Q: What does mBEEF give for Sb incorporated on the Se sublattice (site 2 of 3) in S₂Se₆TaW₃ (space group #187) (4.17% Sb substitution)?
A: The DOS within ~0.4 eV of EF is 0.290 states/eV per atom.

Q: What does HSE06 give for Al₁₇As₉Ga₉P₁₈Pb (space group #44)?
A: The theoretical largest Eg near the Fermi energy is 1.054 eV and the maximum site-projected spin moment is 0.134 μB.

Q: What does r2SCAN give for P incorporated on the O sublattice (site 3 of 4) in Ba₄O₁₀Zr₃ (space group #139) (1 out of 20)?
A: The energy of substitution is 5.9 eV.

Q: What does HSE06 give for the (100) Mg₅Sc₃ surface (space group #139) (t_film = 12.6 Å)?
A: The theoretical VBM–CBM gap is 0.0 eV.

Q: What does r2SCAN+SOC give for the (110) AgInIrMg surface (space group #216) (t_film = 6.8 Å)?
A: The vacuum work function is 4.4 eV.

Task: estimate the HSEsol+SOC result for the (010) GeV₅ surface (space group #65) (t_film = 18.4 Å).
Answer: theoretical VBM–CBM gap 0.0 eV

Q: What does CHGNet 0.3.0 (machine-learned potential) give for MoWO6 (space group P1) (remark: doubtful)?
A: The cell volume per atom is 15 A^3/atom.

Q: What does GAM give for the (112̄0) LuS₂Tl surface (space group #166) (t_film = 7.7 Å)?
A: The ionization potential is 4.8 eV.

Q: What does vdW-DF3-opt2 give for Zn incorporated on the Pt sublattice in PtRu (space group #129) (1 out of 16)?
A: The DOS within ~0.4 eV of EF is 0.926 states/eV per atom.

Task: estimate the PET-OMat-S (machine-learned potential) result for Ga incorporated on the Zn sublattice (site 3 of 3) in Ca₂PdSi₃Zn₄ (space group #115) (1 out of 12).
Answer: energy of substitution -0.2 eV

Task: estimate the LDA result for a neutral vacancy on the Mo sublattice in CrMo₄ (space group #87) (Mo-rich limit, 25-atom supercell) (remark: doubtful: it includes the strain energy of another functional's geometry).
Answer: E_form 3.3 eV

Q: What does PBEsol+D3 give for Bi₂GaIn₂P (space group #22)?
A: The DOS within ~0.4 eV of EF is 0.132 states/eV per atom.